According to r2SCAN, SrEr2O4 (Pnma) has a G-modulus of 74 GPa and an elastic modulus of 188 GPa.
At the r2SCAN+U level, NiTi2O2(PO4)2 (P2_1/c) shows a G-modulus of 64 GPa and an elastic modulus of 163 GPa.
At the r2SCAN level, La2PtGe (Amm2) shows a G-modulus of 27 GPa and an elastic modulus of 72 GPa.
According to r2SCAN+rVV10, ZnTiNb2O8 (P2) has a G-modulus of 65 GPa and an elastic modulus of 174 GPa.
At the r2SCAN level, Sr3Ni4Zn4 (Immm) shows a G-modulus of 24 GPa and an elastic modulus of 63 GPa.
According to r2SCAN, cubic Laves phase HfMo2 has a G-modulus of 71 GPa and an elastic modulus of 192 GPa.
According to r2SCAN+rVV10, HfH2S (R3m) has a G-modulus of 89 GPa and an elastic modulus of 217 GPa.
According to r2SCAN, BeCdSn2As4 (I-4) has a G-modulus of 34 GPa and an elastic modulus of 86 GPa.
According to r2SCAN+rVV10, RbMg4As2P (P4/mmm) has a G-modulus of 20 GPa and an elastic modulus of 50 GPa.
At the r2SCAN+rVV10 level, Ta6Nb3Te2S3 (P2_1/m) shows a G-modulus of 63 GPa and an elastic modulus of 159 GPa.
At the r2SCAN level, MoRhSi (Pnma) shows a G-modulus of 117 GPa and an elastic modulus of 305 GPa.
At the r2SCAN level, Sc6TeSe2 (P2_1/c) shows a G-modulus of 36 GPa and an elastic modulus of 93 GPa.
According to r2SCAN, Th3UN6 (R-3) has a G-modulus of 61 GPa and an elastic modulus of 163 GPa.
According to r2SCAN, columbite-type CaNb2O6 has a G-modulus of 55 GPa and an elastic modulus of 141 GPa.
According to r2SCAN, SrCa2Zn4 (Immm) has a G-modulus of 12 GPa and an elastic modulus of 31 GPa.
According to r2SCAN, LiTl4F5 (I4/m) has a G-modulus of 12 GPa and an elastic modulus of 31 GPa.